Calculated properties

## Cu-decorated Σ5 (310)[001] symmetric tilt grain boundary in bcc Mo, substituting for Mo, 3.19 solute atoms per nm²
r²SCAN results
remark: the solute changed the boundary's structure
shortest Cu-Mo distance: 2.50 Å
Bader charge of the Cu solute: -0.57 e
expansion normal to the boundary, relative to the clean one: -0.13 Å